{"compound": "Cl diffusion in bulk Cu", "method": "r2SCAN meta-GGA", "remark": "this method missed its lab check", "Em(Cl_Cu–V_Cu) [eV]": 1.16}